Simulation summary

formula	case	method	remark	log10 of the equilibrium fractional coverage by the intact molecule, ignoring reactions (250 °C)
amorphous SiO₂ with 4.1 OH/nm²	HfCl4 adsorbed on a full inhibitor layer of bis(dimethylamino)dimethylsilane (bound by SiMe2(NMe2)2 + H* → SiC4H12N* + C2H7N; 2.1 per nm²), less one molecule per cell,, surface cell area 1.45 nm², p = 10 Pa	transition-state theory on HSE06-D3(BJ)//r²SCAN+rVV10	not checked against measurements; one patch of a glass that a learned potential made; the reference layer relaxed to a lower form; the slab has a lower form; with estimated vibrations	-2.3